Calculated properties

compound	case	method	remark	segregation energy from its most stable form, off the lattice sites beside an empty Cu site, in bulk CuAl2 (negative if bound) (most stable site) [eV]
S substituting for Cu at the metastable form of the coincidence interface of Al-terminated θ-CuAl2(001) with Ta-terminated WC-type TaN(0001)	one solute atom per 1.08 nm², matched at 3:15 surface cells, rotated by 15°, TaN strained by 0.1% and -3.7%	PBEsol	not checked against measurements; an idealized interface, with no sites tried inside the TaN; the clean interface may be only metastable	-1.95